Q: What does r2SCAN+rVV10 give for C28H22Ag2Cl2O8 (space group P-1)?
A: The band gap pressure coefficient is -47.2 meV/GPa, the theoretical band-gap deformation potential dE_g/d ln V is 0.75 eV, the theoretical change in the smallest direct energy gap per unit volumetric strain is 0.76 eV and the K is 15.9 GPa.

Task: estimate the r²SCAN result for AlScZn<sub>2</sub> (space group Amm2).
Answer: unscreened Drude plasma frequency ħω_p 4.78 eV, minimum Drude plasma frequency over polarization directions 4.65 eV, position of the lowest plasmon resonance 14.22 eV, plasmonic FOM (−Re ε/Im ε) at 633 nm 0.26, absorptance averaged over the solar spectrum in the opaque limit 37 % and visible light transmittance of a 10 nm film 22 %